Crystal, Symmetry, System, Method, Remark, Result
hexagonal niobium disilicide, "P6_222, No. 180", "vacancy-assisted manganese migration, substituting for Nb, as a complex with a vacant Nb site", r²SCAN, -, "Q_Bader(Mn), lowest-energy state 0.36 e; magnetic moment of Mn in the lowest-energy state 2.18 μB; relaxation volume in the lowest-energy state -11.7 Å3; shortest Mn-Si distance in the lowest-energy state 2.53 angstrom; shortest Mn-Nb distance in the lowest-energy state 3.21 angstrom"
TiSi2, Cmcm, "Mn on Si's site, the lowest of the inequivalent sites", r²SCAN, -, partial charge on manganese from Bader analysis 0.28 e; local magnetic moment on Mn 3.43 μB; relaxation volume 1.7 Å3; shortest Mn-Si interatomic distance 2.49 angstrom; shortest Mn-Ti interatomic distance 2.72 angstrom
interstitial Mn solute atom in organically modified silicate glass (SiCOH) with two methyl groups to every three Si, -, "0 charge state, average over supercells", r²SCAN, the glass is a bond-switching model, "Bader charge of Mn in the initial-state minimum before the hop 1.20 e; initial-state total magnetic moment for migration 5 μB; d_min(Mn–X), X = any atom, migration initial state 1.69 angstrom; initial-state strain energy of the glass matrix for migration 5.13 eV"
NiSi2, Fm-3m, interstitial Mn, r²SCAN, -, partial charge on manganese from Bader analysis 0.24 e; local magnetic moment on Mn 1.63 μB; relaxation volume 5.2 Å3; shortest Mn-Si interatomic distance 2.41 angstrom; shortest Mn-Ni interatomic distance 2.74 angstrom